wurtzite GaN (P6$_{3}$mc), Ag substitutional on Ga, charge -1, spin 1/2, about C3v symmetry, nucleus: Ga with 4 N at 1.95 to 1.96 Å, 7.3 Å from the atom with the most spin / r²SCAN on HSE06 geometries / C$_{Q}$(⁶⁹Ga): -0.38 MHz / net unpaired spin inside the atomic Voronoi polyhedron: 0.002 electrons